First-principles data

| Formula | Space group | Functional | Remark | Formation enthalpy [eV/atom] |
|---|---|---|---|---|
| CaPbCu₄O₆ | P2₁/m, no. 11 | PBEsol+D3(BJ) | doubtful: it includes the strain energy of another functional's geometry | -1.03 |